hydroxylated α-cristobalite SiO2(101) (single silanols, 4.9 OH/nm²), band of the O-H stretch of OH bonded to Zn (one mode per cell) at the reacting site before the step Zn-O-H* + Hf(NMe2)4 → Zn-O-Hf(NMe2)3* + HNMe2 (earlier: ZnMe2 binds at O-H and loses Me as CH4, then H2O replaces the grafted group's Me with OH, releasing CH4), in-plane cell area of 1.6 nm² by DFT (PBEsol) (remark: not checked against measurements) → infrared band strength per cell for out-of-plane polarisation 4.5 km/mol
otherwise H-passivated Si(001)-(2×1) surface, band of the bend of GeH bonded to Ge and two Si (2 modes per cell) at the reacting site after the step AsH3(g) → AsH2* + H* (at the two atoms of one dimer (bare Ge and bare Ge)), in-plane cell area of 2.4 nm² by rev-vdW-DF2 (remark: not checked against measurements; the product may have lower forms) → infrared band strength per cell for out-of-plane polarisation 0.3 km/mol
amorphous InGaZnO4 surface with 6.9 OH groups per nm², band of the bend of OH bonded to Ga and In (the higher in wavenumber of 2 such; one mode per cell) at the reacting site after the step O-MoO2Cl* + H2O → O-MoO2(OH)* + HCl (earlier: MoO2Cl2 binds at O-H and loses Cl as HCl), in-plane cell area of 1.2 nm² by DFT (PBEsol) (remark: not checked against measurements; one small patch, and a learned potential made the glass; the product may have lower forms; rough, from few k-points) → total in-plane IR intensity per cell (both components added) 290 km/mol
pristine Ru(0001) slab, band of the antisymmetric Ru-N stretch of N bonded to C and three Ru (2 modes per cell) at the reacting site after the step NMe2* → NMe* + CH3* (earlier: NMe2 is adsorbed alone), in-plane cell area of 1.0 nm² by r2SCAN+rVV10 (remark: not checked against measurements; the product may have lower forms) → infrared band strength per cell for out-of-plane polarisation 0.0 km/mol
hydroxyl-terminated monoclinic HfO2(-111) with 2.3 terminal and 2.3 bridged OH per nm², band of the wag of CH2 bonded to C and Ga (mixed with the rock of CH3 bonded to C; 2 modes per cell) at the reacting site after the step O-H* + GaEt3 → O-GaEt2* + C2H6, in-plane cell area of 1.3 nm² by DFT (PBEsol) (remark: not checked against measurements; the product may have lower forms) → infrared band strength per cell for out-of-plane polarisation 0.3 km/mol
β-phase Si3N4 (0001) surface with areal densities of 6.0 NH2/nm² and 6.0 NH/nm², band of the C-C stretch of CH2 bonded to C and Si (mixed with the rock of CH3 bonded to C; the higher in wavenumber of 2 such; one mode per cell) at the reacting site after the step N-H* + Si(nPr)(OMe)3 → N-Si(nPr)(OMe)2* + MeOH, in-plane cell area of 1.5 nm² by rev-vdW-DF2 (remark: not checked against measurements; the product may have lower forms) → infrared band strength per cell for out-of-plane polarisation 36 km/mol
hydroxylated α-Al2O3(1-102), with 4.1 terminal OH and 4.1 bridging OH per nm², band of the antisymmetric Si-C stretch of CH3 bonded to Si (mixed with the rock of CH3 bonded to Si; one mode per cell) at the reacting site after the step O-H* + SiMe3(NMe2) → O-SiMe3* + HNMe2, 1.2 nm² cell by DFT (PBEsol) (remark: not checked against measurements; the product may have lower forms) → infrared band strength per cell for out-of-plane polarisation 0.2 km/mol
Mo(110)-(2×1)-O surface, 0.5 ML O in threefold hollows, band of the umbrella of CH3 bonded to Si (3 modes per cell) at the reacting site after the step SiMe3(NMe2) → SiMe3* + NMe2*, in-plane cell area of 1.1 nm² by DFT (PBEsol) (remark: not checked against measurements; the product may have lower forms) → infrared band strength per cell for out-of-plane polarisation 14 km/mol
Si0.5Ge0.5(100)-(2×1), with one H on each dimer atom, band of the bend of GeH bonded to three Si (2 modes per cell) at the reacting site after the step Si-H* + MoO2Cl2 → Si-MoO2Cl* + HCl, 1.2 nm² cell by r2SCAN+rVV10 (remark: not checked against measurements; one random arrangement of the alloy; the product may have lower forms) → infrared band strength per cell for out-of-plane polarisation 0.0 km/mol